[rVV10] ScGe2SbTe5 (P3m1), substitutional bismuth on the tellurium site (next to 3 Sc), substituted fraction x = 1/20: a-axis length = 4.275 angstrom, average nearest-neighbor distance at the 3-coordinate dopant site = 3.064 angstrom, volume change per atom = -0.090 %